Calculated properties

calcium osmium iodide (Ca2Os2I) [No. 194]
functional: r2SCAN+rVV10
difference between the highest and the lowest plasma frequency: 2.59 eV

barium iridium nitride (BaIrN) [No. 123]
functional: r2SCAN+D3
difference between the highest and the lowest plasma frequency: 7.15 eV

sodium copper sulfide (NaCu4S4) [No. 164]
functional: r2SCAN+rVV10
difference between the highest and the lowest plasma frequency: 3.26 eV

calcium palladium hydride (Ca2PdH5) [No. 71]
functional: r2SCAN+rVV10
difference between the highest and the lowest plasma frequency: 5.59 eV

MgTaCO [P4/nmm]
functional: r2SCAN+rVV10
difference between the highest and the lowest plasma frequency: 5.99 eV

Nd2SbTe3 [No. 99]
functional: r2SCAN+rVV10
difference between the highest and the lowest plasma frequency: 4.32 eV

nickel aluminum silicide (NiAlSi2) [No. 166]
functional: r2SCAN+rVV10
difference between the highest and the lowest plasma frequency: 4.91 eV

molybdenum tin selenide (MoSn5Se2) [No. 164]
functional: r2SCAN+rVV10
difference between the highest and the lowest plasma frequency: 7.33 eV

NiTa2S5 [Cmcm]
functional: r2SCAN+rVV10
difference between the highest and the lowest plasma frequency: 0.86 eV

bismuth nickel iodide (Bi7Ni2I4) [No. 12]
functional: r2SCAN+rVV10
difference between the highest and the lowest plasma frequency: 3.31 eV

Ta3Au7Cd6 intermetallic [No. 123]
functional: derived from a sum over the Fermi surface (r2SCAN on LDA's structure, without spin-orbit coupling)
difference between the highest and the lowest plasma frequency: 3.80 eV